Computed values

ωB97M-V//ωB97X-D3(BJ) gives the unimolecular decomposition of the isolated SiH3(OH) cation to SiH3 + OH⁺ (remark: not checked against measurements) a dissociation energy at 0 K of 7.40 eV.

ωB97M-V//ωB97X-D3(BJ) gives the gas-phase dissociation Si(O)HBr⁻ → Si(O)H + Br⁻ (remark: not checked against measurements) a dissociation energy at 0 K of 1.80 eV.

ωB97M-V//ωB97X-D3(BJ) predicts that the gas-phase dissociation CHF2CN⁻ (much stretched) → CHF2 + CN⁻ (parent molecule: difluoroacetonitrile) (remark: not checked against measurements; the ion is at best metastable; a dipole-bound anion wouldn't show in this basis) has a dissociation energy at 0 K of 0.70 eV.

ωB97M-V//ωB97X-D3(BJ) predicts that the gas-phase dissociation SiF3(OSiMe3)⁻ → SiF3⁻ + OSiMe3 (remark: not checked against measurements; the ion is at best metastable; a dipole-bound anion wouldn't show in this basis) has a dissociation energy at 0 K of 3.07 eV.

ωB97M-V//ωB97X-D3(BJ) gives the dissociation of ZrF4(CO)⁻ into ZrF3(CO) and F⁻ in the gas phase (remark: not checked against measurements) a dissociation energy at 0 K of 4.24 eV.

ωB97M-V//ωB97X-D3(BJ) gives the gas-phase dissociation SnCl2(NMe2)⁻ → SnCl(NMe2) + Cl⁻ (remark: not checked against measurements) a dissociation energy at 0 K of 1.76 eV.

ωB97M-V//ωB97X-D3(BJ) predicts that the gas-phase dissociation SnCl(NMe2)⁺ → SnCl + NMe2⁺ (remark: not checked against measurements; a structure keeps a stray imaginary mode; a ground state's spin is unsure; the ion is taken intact, though it has a lower isomer) has a dissociation energy at 0 K of 3.69 eV.

ωB97M-V//ωB97X-D3(BJ) predicts that the gas-phase dissociation Si(nBu)F2⁻ → Si(nBu)F⁻ + F (remark: not checked against measurements) has a dissociation energy at 0 K of 6.43 eV.

ωB97M-V//ωB97X-D3(BJ) gives the gas-phase dissociation CH2NHMe⁺ → CH2=NH⁺ + CH3 (parent molecule: methylaminomethyl radical) (remark: not checked against measurements) a dissociation energy at 0 K of 4.89 eV.

ωB97M-V//ωB97X-D3(BJ) gives the gas-phase dissociation MoO2EtCl⁺ → MoO2Cl + C2H5⁺ (remark: not checked against measurements) a dissociation energy at 0 K of 0.86 eV.

ωB97M-V//ωB97X-D3(BJ) gives the gas-phase dissociation ZnCl(iPr-amd)⁺ → ZnCl + iPr-amd⁺ (rearranged) (iPr-amd: N,N'-diisopropylacetamidinato) (remark: not checked against measurements) a dissociation energy at 0 K of 1.71 eV.

ωB97M-V//ωB97X-D3(BJ) gives the gas-phase dissociation Se(OH)(OEt)⁻ → Se(OEt) + OH⁻ (remark: not checked against measurements) a dissociation energy at 0 K of 1.85 eV.

ωB97M-V//ωB97X-D3(BJ) predicts that the gas-phase dissociation TeMe(SH)⁺ → Te(SH)⁺ + CH3 (remark: not checked against measurements; a ground state's spin is unsure) has a dissociation energy at 0 K of 2.76 eV.

ωB97M-V//ωB97X-D3(BJ) predicts that the gas-phase dissociation AlMe2(SiMe3)⁻ → AlMe(SiMe3)⁻ + CH3 (remark: not checked against measurements) has a dissociation energy at 0 K of 2.56 eV.

ωB97M-V//ωB97X-D3(BJ) gives gas-phase cleavage of the parent ion CH2Br⁺ into the fragment ion CH2⁺ and atomic Br (remark: not checked against measurements) a dissociation energy at 0 K of 5.07 eV.

ωB97M-V//ωB97X-D3(BJ) gives the gas-phase dissociation IrCl3⁺ → IrCl2 + Cl⁺ (remark: not checked against measurements; a ground state's spin is unsure) a dissociation energy at 0 K of 5.74 eV.

ωB97M-V//ωB97X-D3(BJ) gives the dissociation of AsClBr2⁻ into AsClBr and Br⁻ in the gas phase (remark: not checked against measurements) a dissociation energy at 0 K of 1.21 eV.

ωB97M-V//ωB97X-D3(BJ) gives the gas-phase unimolecular decomposition of the POBr cation to PO + Br⁺ (remark: not checked against measurements) a dissociation energy at 0 K of 4.08 eV.

ωB97M-V//ωB97X-D3(BJ) predicts that the gas-phase dissociation SiBr(NMe2)⁻ → SiBr + NMe2⁻ (remark: not checked against measurements) has a dissociation energy at 0 K of 3.90 eV.

ωB97M-V//ωB97X-D3(BJ) gives gas-phase cleavage of the parent ion FeOCl⁺ into the fragment ion FeCl⁺ and atomic O (remark: not checked against measurements; unsure, as CCSD(T) disagrees; the double hybrid and the other functionals disagree) a dissociation energy at 0 K of 1.75 eV.

ωB97M-V//ωB97X-D3(BJ) gives the gas-phase dissociation Mo(SiH3)F5⁺ (rearranged) → Mo(SiH3)F4⁺ (rearranged) + F (remark: not checked against measurements) a dissociation energy at 0 K of 4.16 eV.

ωB97M-V//ωB97X-D3(BJ) gives SiF2Cl⁻(g) → SiF2⁻(g) + Cl(g) (remark: not checked against measurements) a dissociation energy at 0 K of 5.04 eV.

ωB97M-V//ωB97X-D3(BJ) predicts that the dissociation of SeOBr⁻ into SeO and Br⁻ in the gas phase (remark: not checked against measurements; a ground state's spin is unsure) has a dissociation energy at 0 K of 0.74 eV.

ωB97M-V//ωB97X-D3(BJ) gives the gas-phase dissociation Ta(iPr)Cl4⁺ → TaCl4 + iPr⁺ (remark: not checked against measurements) a dissociation energy at 0 K of 0.82 eV.

ωB97M-V//ωB97X-D3(BJ) gives gas-phase H2O elimination from InCl2(OH2)⁻ yielding InCl2⁻ (remark: not checked against measurements) a dissociation energy at 0 K of 0.49 eV.

ωB97M-V//ωB97X-D3(BJ) gives gas-phase cleavage of the parent ion C3F6⁺ into the fragment ion CF2CFCF2⁺ and atomic F (parent molecule: hexafluoropropene) (remark: not checked against measurements) a dissociation energy at 0 K of 2.49 eV.

ωB97M-V//ωB97X-D3(BJ) gives the dissociation of ReH3⁻ into ReH2 and H⁻ in the gas phase (remark: not checked against measurements; a ground state's spin is unsure; the ion may have a lower form) a dissociation energy at 0 K of 3.32 eV.

ωB97M-V//ωB97X-D3(BJ) gives the gas-phase dissociation SnMeBr3⁺ → SnMeBr2⁺ + Br (remark: not checked against measurements) a dissociation energy at 0 K of 0.87 eV.

ωB97M-V//ωB97X-D3(BJ) gives the gas-phase dissociation GaMe2(O2CH)⁻ (rearranged) → GaMe2⁻ + O2CH (remark: not checked against measurements) a dissociation energy at 0 K of 4.14 eV.

ωB97M-V//ωB97X-D3(BJ) gives the gas-phase dissociation InMe2(OH)⁻ → InMe2⁻ + OH (remark: not checked against measurements) a dissociation energy at 0 K of 3.16 eV.

ωB97M-V//ωB97X-D3(BJ) predicts that the gas-phase dissociation ZrEtCl⁻ → ZrEt + Cl⁻ (remark: not checked against measurements; a ground state's spin is unsure) has a dissociation energy at 0 K of 2.56 eV.

ωB97M-V//ωB97X-D3(BJ) gives the dissociation of GaH2(OH)⁻ into GaH(OH) and H⁻ in the gas phase (remark: not checked against measurements) a dissociation energy at 0 K of 2.68 eV.